a learned potential, quasi-harmonic to first order, on a structure that the potential relaxed and DFT didn't run on LiNi₄In intermetallic in F4̄3m finished: average linear thermal expansion coefficient at 300 K (machine-learning potential) = 13.0 ppm/°C, mean linear thermal expansion coefficient from 300 to 1000 K predicted by a machine-learning potential = 13.9 ppm/°C, Grüneisen γ (300 K, ML potential) = 1.68, MLIP-predicted isochoric thermal pressure coefficient at 300 K = 4.95 MPa/K, axial thermal expansivity along a at T = 300 K using a machine-learned force field = 13.0 ppm/°C, MLIP-predicted axial thermal expansion coefficient αb at 300 K = 13.0 ppm/°C
HSE06 run on WSeBr₄ in Cm finished: calculated direct gap Eg^dir = 1.35 eV
HSE06, on the structure from r²SCAN run on BAsO₃ in Cc finished: ε∞ (HSE06) = 2.86
r2SCAN run on ScRhCu3Zn in R3m finished: calculated electronic band gap = 0.00 eV
PBE run on ZrBr2 in P-3m1 finished: density = 4.84 g cm⁻³, energy relative to the most stable decomposition products = 106 meV atom⁻¹, cohesive energy per atom = 4.20 eV per atom, Fermi-level density of states = 0.43 per eV per atom; vs measured: ZrBr2 (phase not stated): density 5 g/cm³
rev-vdW-DF2 run on zirconium silicon selenide (ZrSiSe) in P4/nmm finished: net magnetization = 0.00 μB per atom
r²SCAN+rVV10 run on KTa3S6 in R-3 finished: E_form = -1.27 eV per atom
vdW-DF-cx run on ZrBrCl in P-3m1 finished: calculated electronic band gap = 0.49 eV